| compound | space group | system | theory | result |
|---|---|---|---|---|
| Cu7YO12 | Im-3 | at 600 K | DFT (r2SCAN) | median mean free path Λ of thermal energy carriers 32 nm; median group velocity of heat-carrying phonons 3.8 km s⁻¹; thermal-conductivity-weighted median phonon lifetime 7.3 ps |
| AlKP4O12 | C2/m | at 300 K | DFT (r2SCAN) | median mean free path Λ of thermal energy carriers 4.5 nm; thermal-conductivity-weighted median phonon lifetime 2.1 ps |
| Sr3CoC3N3 | P6_3/m | at 300 K | DFT (r2SCAN) | median mean free path Λ of thermal energy carriers 19 nm |
| Ga5Y3O12 garnet | - | at 300 K | DFT (r2SCAN) | median mean free path Λ of thermal energy carriers 110 nm; median group velocity of heat-carrying phonons 3.7 km s⁻¹; thermal-conductivity-weighted median phonon lifetime 32 ps |
| LiLaC2N4 | P2_1/m | at 300 K | DFT (r2SCAN) | median mean free path Λ of thermal energy carriers 26 nm; median group velocity of heat-carrying phonons 2.6 km s⁻¹; thermal-conductivity-weighted median phonon lifetime 9.3 ps |
| K3LuP2O8 | P2_1/m | at 300 K | DFT (r2SCAN) | median mean free path Λ of thermal energy carriers 12 nm |
| Dy2ZnS2O14Te2 | P-1 | at 300 K | DFT (r2SCAN) | median mean free path Λ of thermal energy carriers 19 nm; thermal-conductivity-weighted median phonon lifetime 7.8 ps |
| CaSe2O5 | Pbcn | at 300 K | DFT (r2SCAN) | median mean free path Λ of thermal energy carriers 3.9 nm |
| RbZn2(HPO4)(PO4) | P-1 | at 300 K | DFT (r2SCAN) | median mean free path Λ of thermal energy carriers 12 nm; thermal-conductivity-weighted median phonon lifetime 5.7 ps |
| MnHC2O3 | P21/c | at 300 K | DFT (r2SCAN) | median mean free path Λ of thermal energy carriers 16 nm; thermal-conductivity-weighted median phonon lifetime 5.0 ps |
| Al2Ga2Sb2O9 | Pbam | at 600 K | DFT (r2SCAN) | median mean free path Λ of thermal energy carriers 13 nm; thermal-conductivity-weighted median phonon lifetime 3.8 ps |
| Cs2B12H12 | Fm-3 | at 300 K | DFT (r2SCAN) | median mean free path Λ of thermal energy carriers 35 nm; thermal-conductivity-weighted median phonon lifetime 20 ps |
| Ga2Ca3Ge3O12 garnet | - | at 600 K | DFT (r2SCAN) | median mean free path Λ of thermal energy carriers 30 nm; median group velocity of heat-carrying phonons 3.9 km s⁻¹; thermal-conductivity-weighted median phonon lifetime 7.7 ps |
| CdCsP3O9 | Pnma | at 300 K | DFT (r2SCAN) | median mean free path Λ of thermal energy carriers 13 nm; thermal-conductivity-weighted median phonon lifetime 4.8 ps |
| MoSc2O6 | P4_2/mnm | at 300 K | DFT (r2SCAN) | median mean free path Λ of thermal energy carriers 7.5 nm; median group velocity of heat-carrying phonons 4.1 km s⁻¹; thermal-conductivity-weighted median phonon lifetime 1.6 ps |
| VCuO4 | Imma | at 600 K | r2SCAN+rVV10 | median mean free path Λ of thermal energy carriers 4.4 nm; median group velocity of heat-carrying phonons 3.7 km s⁻¹; thermal-conductivity-weighted median phonon lifetime 1.0 ps |
| bixbyite Gd2O3 | - | at 300 K | DFT (r2SCAN) | median mean free path Λ of thermal energy carriers 140 nm |
| WCaBa2N4 | Fddd | at 300 K | DFT (r2SCAN) | median mean free path Λ of thermal energy carriers 1.4 nm; median group velocity of heat-carrying phonons 1.7 km s⁻¹; thermal-conductivity-weighted median phonon lifetime 1.3 ps |
| AuSO4 | P-1 | at 300 K | r2SCAN+rVV10 | median mean free path Λ of thermal energy carriers 10 nm; thermal-conductivity-weighted median phonon lifetime 6.8 ps |
| MgCN2 | P6_3/mmc | at 300 K | DFT (r2SCAN) | median mean free path Λ of thermal energy carriers 26 nm; thermal-conductivity-weighted median phonon lifetime 4.6 ps |
| monoclinic libethenite (Cu2PO5H) | - | at 300 K | DFT (r2SCAN) | median mean free path Λ of thermal energy carriers 4.6 nm; thermal-conductivity-weighted median phonon lifetime 1.8 ps |
| barytocalcite BaCaC2O6 | - | at 300 K | DFT (r2SCAN) | median mean free path Λ of thermal energy carriers 8.9 nm |
| NiCr3(SO4)6 | R3 | at 300 K | r2SCAN+U | median mean free path Λ of thermal energy carriers 13 nm; median group velocity of heat-carrying phonons 2.9 km s⁻¹; thermal-conductivity-weighted median phonon lifetime 4.9 ps |
| Cr2Ca3Si3O12 | Ia-3d | at 300 K | r2SCAN+U | median mean free path Λ of thermal energy carriers 68 nm; median group velocity of heat-carrying phonons 4.7 km s⁻¹; thermal-conductivity-weighted median phonon lifetime 13 ps |
| tavorite-type LiFeSO4F | - | at 300 K | r2SCAN+U | median mean free path Λ of thermal energy carriers 11 nm; thermal-conductivity-weighted median phonon lifetime 3.6 ps |
| beta-VO(SO4) | Pnma | at 600 K | r2SCAN+U | median mean free path Λ of thermal energy carriers 3.9 nm; median group velocity of heat-carrying phonons 3.2 km s⁻¹; thermal-conductivity-weighted median phonon lifetime 1.3 ps |
| Nd2LiHO3 | Immm | at 300 K | DFT (r2SCAN) | median mean free path Λ of thermal energy carriers 25 nm; thermal-conductivity-weighted median phonon lifetime 7.2 ps |